DFT results

DFT (r2SCAN) gives the (30-1) surface of monoclinic Al₂GaN₃ (space group Cc) a surface formation energy of 2.3 J m-2.

r2SCAN+rVV10 predicts that the (10-2) surface of triclinic SnSb₃S₃Br₅ (space group P1) has a surface formation energy of 0.2 J m-2.

DFT (r2SCAN) gives the (110) surface of triclinic Mo₂TaTe₄ (space group P-1) a surface formation energy of 0.3 J m-2.

r2SCAN+rVV10 gives the (10-11) surface of YZnAsS (space group R3m) (remark: may be polar) a surface formation energy of 0.9 J m-2.

r2SCAN+rVV10 predicts that the (111) surface of cubic PtSr₂ (space group Fm-3m) has a surface formation energy of 0.6 J m-2.

DFT (r2SCAN) predicts that the (001) surface of orthorhombic Ag₃₁TlS₁₆ (space group Imm2) has a surface formation energy of 0.2 J m-2.

DFT (r2SCAN) predicts that the (100) surface of orthorhombic GaInAs₂ (space group Pmc2₁) has a surface formation energy of 0.5 J m-2.

r2SCAN+rVV10 predicts that the (001) surface of tetragonal SnSc₄Se₃ (space group P4/nmm) has a surface formation energy of 0.6 J m-2.